First-principles data

Within PBEsol, the (11$\bar{2}$0) facet of ordered Mg$_{0.25}$Cd$_{0.5}$Hg$_{0.25}$Te [P3m1] (6.9 Å thick film) is found to have a surface energy σ of 0.25 J/m^2.
The (001) facet of GaNa$_5$Ge$_2$ [P2$_1$/m] (8.1 Å thick film) was studied in r²SCAN, where its electron affinity (EA) equals 2.08 eV.
Within LDA, a neutral aluminum vacancy (V$_\text{Al}$) in a sheet of AlCuTe$_2$ (36-atom supercell, elemental reference states) (remark: doubtful: it includes the strain energy of another functional's geometry) is found to have a ΔE$_f$ of 2.05 eV.
In substituting for Ge in Sr2Pt3Al4Ge [P-4m2] (1 in 4) was studied in MS-PBEl (remark: doubtful: it includes the strain energy of another functional's geometry), where its substitutional energy equals 0.28 eV.
Within HSE06, a neutral Si vacancy (next to 5 Si, 3 Ti and 2 W) in Ti3WSi8 [C222] (24-atom cell, from the pure elements) (remark: doubtful: it includes the strain energy of another functional's geometry) is found to have a ΔE$_f$ of 2.16 eV.
A neutral Cr-on-Ni antisite (next to 12 Ni) in CrNi3 [P4/mmm] (36-atom cell, Cr-rich) was studied in PBEsol (remark: doubtful), where its ΔE$_f$ equals 0.10 eV.
Within PET-OMat-S (machine-learned potential), ScYCSe [R3m] is found to have an enthalpy of formation of -1.13 eV per atom.
As substituting for Ge in Ca3PdAl3Ge2 [P31m] (1 in 6) was studied in vdW-DF-cx (remark: doubtful: it includes the strain energy of another functional's geometry), where its substitutional energy equals -0.93 eV.
Within HISS, the (10$\bar{1}$0) facet of UK$_2$F$_6$ [P$\bar{6}$2m] (22.7 Å thick film) is found to have a magnetic moment per atom of 0.22 Bohr magnetons per atom.
Within PBEsol, InRh$_2$Ta$_2$ [I4/mmm] is found to have an elastic stiffness coefficient c$_{33}$ of 181.3 GPa, an elastic stiffness coefficient c$_{44}$ of 72.94 GPa and a Voigt-Reuss-Hill Poisson ratio ν$_{VRH}$ of 0.395.
Within r2SCAN+SOC, CoMoTi$_2$ [P4/mmm] is found to have an electronic DOS in a window of about ±0.4 eV centered on the Fermi energy of 0.815 states/eV per atom, a maximum local spin moment of 1.210 μB and a max. abs. orbital moment on a single atom of 0.047 μB.
Within r²SCAN, the (100) facet of In$_2$SrI$_4$ [C2/m] (12.2 Å thick film) is found to have an ionization energy of 5.85 eV.